TiPdGe (titanium palladium germanide) (space group P-62m), -2% biaxial strain in the (0001) plane | PBEsol | DOS within ~0.2 eV of E<sub>F</sub> 0.545 states/eV per atom | strain energy 8.292 meV per atom | average in-plane normal stress (+ tensile, − compressive) -4.573 GPa
GeTiCSn (space group P3m1) | r²SCAN+rVV10 | DOS within ~0.2 eV of E<sub>F</sub> 0.635 states/eV per atom | mean Fermi velocity ⟨v<sub>F</sub>⟩ 2.887 10⁵ m/s
Co6PtNi (space group P-6m2) | BLYP | DOS within ~0.2 eV of E<sub>F</sub> 0.693 states/eV per atom | spin polarisation near the Fermi level -52.83 % | largest local magnetic moment (spin contribution) 1.653 Bohr magnetons
Au<sub>2</sub>MgInSn intermetallic (space group P-6m2) | PBE | DOS within ~0.2 eV of E<sub>F</sub> 0.380 states/eV per atom
CoNi<sub>3</sub>Ge<sub>2</sub>Si<sub>2</sub> (space group Pm), +1.5% biaxial strain in the (001) plane | rev-vdW-DF2 | DOS within ~0.2 eV of E<sub>F</sub> 0.290 states/eV per atom
Co<sub>5</sub>Ag<sub>2</sub>Cu intermetallic (space group P3m1) | r²SCAN | DOS within ~0.2 eV of E<sub>F</sub> 0.572 states/eV per atom | spin polarisation near the Fermi level -53.91 % | largest local magnetic moment (spin contribution) 1.969 Bohr magnetons
ordered NiGe<sub>0.5</sub>Si<sub>0.5</sub> (space group Pmc2<sub>1</sub>), -1.5% biaxial strain in the (100) plane | LDA | DOS within ~0.2 eV of E<sub>F</sub> 0.282 states/eV per atom
WMo2 (space group C2/m) | PBE | DOS within ~0.2 eV of E<sub>F</sub> 0.543 states/eV per atom
Ca<sub>2</sub>TiCrO<sub>6</sub> (calcium titanium chromium oxide) (space group P4/mmm), at 8 GPa | PBE | DOS within ~0.2 eV of E<sub>F</sub> 0.296 states/eV per atom | spin polarisation near the Fermi level 97.17 % | largest local magnetic moment (spin contribution) 1.791 Bohr magnetons
PbPd<sub>2</sub>O<sub>3</sub> (lead palladium oxide) (space group Cmmm), at 4 GPa | SCAN | DOS within ~0.2 eV of E<sub>F</sub> 0.499 states/eV per atom
MoVTe<sub>2</sub>Se<sub>2</sub> (space group P3m1) | r²SCAN+rVV10 | DOS within ~0.2 eV of E<sub>F</sub> 0.113 states/eV per atom | spin polarisation near the Fermi level 8.85 % | largest local magnetic moment (spin contribution) 1.131 Bohr magnetons
Co<sub>3</sub>NiGeSi<sub>3</sub> (space group R3), on the lattice of Co3PtGeSi3 | PBE | DOS within ~0.2 eV of E<sub>F</sub> 0.442 states/eV per atom
IrAgCuIn (space group Pmmm), -1.5% biaxial strain in the (001) plane | PBEsol | DOS within ~0.2 eV of E<sub>F</sub> 0.253 states/eV per atom | mean Fermi velocity ⟨v<sub>F</sub>⟩ 7.050 10⁵ m/s | strain energy 6.513 meV per atom
ZrPtGe<sub>2</sub> (zirconium platinum germanide) (space group Pmn2<sub>1</sub>), +4.5% shear strain between [010] and [100] | SCAN | DOS within ~0.2 eV of E<sub>F</sub> 0.390 states/eV per atom | strain energy 7.405 meV per atom | tangential stress 2.998 GPa
CrMn<sub>2</sub>AlN (chromium manganese aluminum nitride) (space group P4/mmm), on the lattice of CrMn2GaN | PBE | DOS within ~0.2 eV of E<sub>F</sub> 0.872 states/eV per atom | spin polarisation near the Fermi level -7.03 % | largest local magnetic moment (spin contribution) 1.709 Bohr magnetons
Nb<sub>3</sub>Co<sub>2</sub>NiSi<sub>3</sub> (niobium cobalt nickel silicide) (space group P3m1), on the lattice of V3Co2NiSi3 | r²SCAN | DOS within ~0.2 eV of E<sub>F</sub> 0.489 states/eV per atom
Ni<sub>4</sub>N (nickel nitride) (space group P-43m), +2% biaxial strain in the (001) plane | LAK | DOS within ~0.2 eV of E<sub>F</sub> 0.830 states/eV per atom
Ta3GeSn2 (space group P3m1) | SCAN | DOS within ~0.2 eV of E<sub>F</sub> 0.683 states/eV per atom
TiSn<sub>2</sub>S<sub>3</sub>Se<sub>3</sub> (space group P3m1) | LDA (remark: doubtful) | DOS within ~0.2 eV of E<sub>F</sub> 0.140 states/eV per atom
Sr<sub>2</sub>TiRuO<sub>6</sub> (strontium titanium ruthenium oxide) (space group P4/mmm), +3% shear strain between [100] and [001] | LDA | DOS within ~0.2 eV of E<sub>F</sub> 0.389 states/eV per atom | largest local magnetic moment (spin contribution) 0.000 Bohr magnetons
AuZn intermetallic (space group Fd-3m), on the lattice of LiZn | r²SCAN | DOS within ~0.2 eV of E<sub>F</sub> 0.212 states/eV per atom | mean Fermi velocity ⟨v<sub>F</sub>⟩ 15.62 10⁵ m/s
La<sub>3</sub>AlC (lanthanum aluminum carbide) (space group Pm-3m) | PBE+D3(BJ) | DOS within ~0.2 eV of E<sub>F</sub> 0.725 states/eV per atom
LaAu<sub>3</sub>SiAl (space group P2/m), -4.5% uniaxial strain along [100], other dimensions held | optB88-vdW | DOS within ~0.2 eV of E<sub>F</sub> 0.367 states/eV per atom | strain energy 22.93 meV per atom | σ (uniaxial, tension positive) -8.887 GPa
HfZrTi2N4 (space group Pmmm), -2.4% biaxial strain in the (100) plane | PBEsol | DOS within ~0.2 eV of E<sub>F</sub> 0.385 states/eV per atom | strain energy 23.89 meV per atom | average in-plane normal stress (+ tensile, − compressive) -15.44 GPa